Calculated properties

formula; space group; system; theory; result
Al₄CrMo; Pmmm; without spin polarization; r2SCAN; "ρ_calc 4.94 g/cm3; atomisation energy per atom 3.97 eV atom⁻¹; N(EF) 0.754 per eV per atom"
chromium tantalate (CrTaO₄); I4₁md; -; r²SCAN+U; "ρ_calc 7.54 g/cm3; decomposition energy (negative if stable) -21 meV/atom"
Th3IrH4O4; P4/mbm; -; r²SCAN+rVV10; "ρ_calc 10.53 g/cm3; decomposition energy (negative if stable) 112 meV/atom; atomisation energy per atom 6.23 eV atom⁻¹; N(EF) 0.23 per eV per atom"
Cr5C2Se; Cmmm; -; r2SCAN; "ρ_calc 5.75 g/cm3; decomposition energy (negative if stable) 145 meV/atom; atomisation energy per atom 4.44 eV atom⁻¹; N(EF) 0.33 per eV per atom"
Zr2FeN; P63/mmc; -; r2SCAN; "ρ_calc 6.90 g/cm3; decomposition energy (negative if stable) 290 meV/atom; atomisation energy per atom 6.00 eV atom⁻¹; N(EF) 0.41 per eV per atom"
Ag₃HfInO₅; P-31m; -; r2SCAN; "ρ_calc 7.73 g/cm3; decomposition energy (negative if stable) 23 meV/atom; atomisation energy per atom 4.82 eV atom⁻¹"
AlAs₃Ga₂; Imm2; -; r2SCAN; "ρ_calc 4.75 g/cm3; decomposition energy (negative if stable) 3 meV/atom; atomisation energy per atom 3.49 eV atom⁻¹"
O₅Sc₃; C2/c; -; r2SCAN; "ρ_calc 3.94 g/cm3; decomposition energy (negative if stable) 110 meV/atom; atomisation energy per atom 6.79 eV atom⁻¹"